PBEsol on r2SCAN geometries gives an extra Rh atom in organosilicate glass (SiCOH) with CH2 as a quarter of its bridges (charge -1, Fermi level at mid-gap, mean over cells' lowest sites) (remark: not checked against measurements; the glass is a bond-switching model) a solution energy referenced to bulk Rh of 4.02 eV and a solution energy relative to a free rhodium atom of -2.65 eV.
r2SCAN+rVV10 gives a Cu atom (in C5HCuF6O2; bonded to 2 O, and to 3 Si of the surface) of the adsorbed product of the step Si-H* + Cu(hfac)2 → Si-Cu(hfac)* + Hhfac on hydrogen-passivated Si(100)-2×1 surface with a single H on every dimer atom (surface concentration Γ = 0.85 nm⁻²) (remark: the product may have lower forms) a Cu–O bond length of 1.97 Å, a distance from Cu to the nearest surface Si atom of 2.25 Å, a longest Cu–Si bond length to the surface of 2.64 Å and a height z (z = 0 at the top heavy atom of the adsorbate-free surface) of 1.1 Å.
r2SCAN predicts that an O atom (bonded to 3 Ga; 3.57 Å from the defect) at an O vacancy holding one H (charge -1; as H on metal; the missing O was bonded to 1 Ga and 3 Zn; nearest metals Ga at 1.6 Å, Zn at 1.8 Å, Zn at 2.1 Å, Zn at 2.7 Å and Ga at 3.2 Å) in amorphous ternary oxide containing gallium and zinc in a mole ratio of 1 to 5 (remark: such values missed their lab check; a learned potential made the glass; metals trap two of the electrons, and in HSE06 such forms are almost never as stable as charge +1) has a NQCC C_Q for ¹⁷O of 4.59 MHz and an EFG asymmetry parameter η of 0.28.
HSE06 gives a Si vacancy with added 3 H near the interface of HfSiO4 on Si(001) (3.1 Å into the Si from interface 1, the upper (001) face of Si against HfSiO4) (remark: one site in one model) a total spin magnetization in charge state 0 of 1 μB and a largest Hirshfeld atomic magnetic moment, on Si, in charge state 0 of 0.49 μB.
r2SCAN+rVV10 predicts that the band of the skeletal bend at N bonded to two C, Hf and Si (mixed with the skeletal bend at Si bonded to two C, N and O; one mode per cell) at the reacting site after the step SiMe2(NMe2)2 → SiMe2(NMe2)* + NMe2* on bare monoclinic HfO2(-111) (1.3 nm² cell) (remark: such values missed their lab check in r2SCAN+rVV10; the product may have lower forms) has a harmonic wavenumber of 418 cm⁻¹ and a harmonic frequency with H replaced by D of 369 cm⁻¹.
r2SCAN on HSE06 geometries gives a complex of a F dopant on an O site and a Ti dopant on a Hf site (F_O–Ti_Hf) in ordered Hf0.5Zr0.5O2 (space group Pc) (polar orthorhombic phase, Hf and Zr in alternate (001) planes, charge -1, spin 1, on the O site with 2 Hf and 1 Zr at a mean 2.11 Å, about C1 symmetry, nucleus: Hf with 7 O at 2.06 to 2.29 Å, 3.5 Å from the atom with the most spin) a Voronoi spin population of the atom of 0.005 electrons.
LAK on r2SCAN geometries predicts that 3C-SiC (F-43m) with Se on 1.56% of the C sites (7.6×10²⁰ cm⁻³) (periodic array of neutral dopants, at the undoped r2SCAN lattice, no spin-orbit coupling) (remark: not checked against measurements) has an unfolded-band spectral weight at kF of 70 %, a site-projected band weight on Se (Fermi surface) of 3.2 % and a fraction of the band on the replaced host atom prior to doping, at the Fermi surface of 0.4 %.
DD-PBE0 on HSE06 geometries predicts that a complex of a N dopant on an O site and interstitial H (N_O–H_i) in theta-alumina (charge +1, spin 1/2, on the O site with 3 Al at a mean 1.79 Å, about C1 symmetry, nucleus: O with 3 Al at 1.75 to 1.89 Å, 2.6 Å from the atom with the most spin) (remark: this charge is never the stable one) has an a_iso(¹⁷O) of -23.0 MHz, an anisotropic ¹⁷O hyperfine coupling constant b (A∥ = a + 2b) of -8.94 MHz, a ¹⁷O nuclear quadrupole coupling e²Qq/h of 3.28 MHz and a Voronoi spin population of the atom of 0.050 electrons.
HSE06 ΔSCF on r2SCAN geometries predicts that an O atom (neighbours Ga at 1.82 Å (which has 4 O), Ga at 1.87 Å (4 O), In at 2.27 Å (6 O); 2.66 Å from the defect) at an O vacancy (charge +2; the missing O was bonded to 2 Ga and 1 Zn; nearest metals Ga at 2.5 Å, Zn at 2.7 Å, Ga at 2.7 Å, Ga at 2.9 Å and Ga at 3.1 Å) in amorphous mixed oxide of indium, gallium and zinc in the atomic proportions 1:2:1 (remark: not checked against measurements; a learned potential made the glass; without the cell's charged background, about 0.2 eV higher per unit of positive charge) has an O 1s core-level shift (CLS) from the mean O binding energy in the pristine film of 0.57 eV.
PBEsol gives a vanadium dopant on a Ga site in monoclinic gallium oxide (octahedral Ga site, +2 charge state) a V–O distance (5th to 6th nearest O atoms) of 2.10 Å and a V–O stretching force constant for the 5th to 6th nearest O atoms of -0.6 eV/Å².
rev-vdW-DF2//r2SCAN+rVV10 gives the reaction Ga* + pyridine(g) → Ga(py)* (py = pyridine) at a top Ga atom (originally bonded to 5 F) on 5-fold site on the GaF3(01-12) surface (2.01 nm² surface cell) (remark: not checked against measurements) an energy change on ligand uptake of -2.03 eV.
BEEF-vdW on rev-vdW-DF2 geometries predicts that an ordered monolayer of the carboxylic acid C11H5F17O2 (R-COOH → RCOO* + H*, R = 1H,1H,2H,2H-perfluorodecyl, H* on a surface anion) on bare tetragonal SrTiO3(001), SrO-ended (grafting density 3.3 molecules/nm², 1 per simulation cell) (remark: this kind of calculation missed its lab check; such changes were mostly too negative) has a WF shift vs. uncoated substrate (flat-band vacuum-level step) of 3.36 eV.
TASK on r2SCAN geometries gives hexagonal SiC (4H, P6₃mc) containing 7.6×10²⁰ Mn atoms/cm³ in place of 1.56% of the Si atoms (neutral impurity under periodic boundary conditions, cubic-like (k) site surrounded by 4 C, site-symmetry group 3m, cell held at the undoped r2SCAN lattice, without spin-orbit coupling) (remark: not checked against measurements; another form is close in energy, and other methods may prefer it) a spin magnetic moment per dopant atom of 3 μB, a magnetisation projected onto the Mn atom of 3.26 μB and a magnetic moment on the neighbours of Mn of -0.40 μB.
harmonic transition-state theory on rev-vdW-DF2 predicts that SiH2Cl2* scission to SiHCl2* + H* on Si-terminated RhSi (011) (MnP structure type, axis convention b < a < c) precovered by 8.8 Cl nm⁻² (surface cell area 1.58 nm²) (remark: this method missed its lab check on clean surfaces' barriers; the layer rearranges into a higher form than its reference, and a lower one may exist; an adsorbed state may be short-lived) has a log10(k_rev/s⁻¹) at 300 °C, per site at unit coverages of 2.2.
r2SCAN+rVV10 gives Pca2₁ HfO2 with Si on 3.12% and Sn on 3.12% of the cation sites (σ = 0, one Hf30SiSnO64 SQS supercell, coherent polarization reversal with polar/spacer layer exchange) (remark: this method missed its lab check; another path to the same state is lower; real films switch at far lower fields) a forward intrinsic coercive field (maximum-slope estimate from the switching path) of 11.8 MV/cm and an intrinsic coercive field from the maximum slope of the switching path, backward of 10.8 MV/cm.
r2SCAN+rVV10 gives the band of the antisymmetric C-H stretch of CH3 bonded to Si (2 modes per cell) at the reacting site after the step SiMe3(NMe2) → SiMe3* + NMe2* on bare Mo(110) (1.1 nm² cell) (remark: such values missed their lab check in r2SCAN+rVV10; the product may have lower forms) a harmonic wave number of the lowest-energy mode in the band of 3079 cm⁻¹ and a harmonic frequency ω of the band's highest-frequency mode of 3105 cm⁻¹.